Compound & Space group & Theory & Remark & Mixing energy relative to HgSnAs2 and HgSnBi2 in the I-42d structure [meV/atom] \\
\hline
Hg2Sn2BiAs3 & C2 & optB86b-vdW & doubtful: it includes the strain energy of another functional's geometry & 7.926 \\